DFT results

[transition-state theory on HSE06-D3(BJ)//r²SCAN+rVV10] SiO2(101) surface (α-cristobalite) bearing 4.9 OH/nm² as single silanols, reaction O-Mg(EtCp)* + O3 → O-Mg(EtCpO3)* (oxidant's insertion; following O-H* + Mg(EtCp)2 → O-Mg(EtCp)* + EtCpH; the grafted Mg is bonded to one O and one OH of the surface), 1.63 nm² surface cell (remark: not checked against measurements; one determinant describes ozone poorly): log10 of the number of barrier crossings per second per free site from the gas at 1 Torr, 100 °C = -2.3, log10 of the number of barrier crossings per second per free site from the gas at 1 Torr, 200 °C = -1.6, log10 of the number of barrier crossings per second per free site from the gas at 1 Torr, 300 °C = -1.1, log10 of the number of barrier crossings per second per free site from the gas at 1 Torr, 400 °C = -0.8, lg(k/s⁻¹), adsorbed state → TS, at 100 °C = 5.6, lg(k/s⁻¹), adsorbed state → TS, at 200 °C = 6.9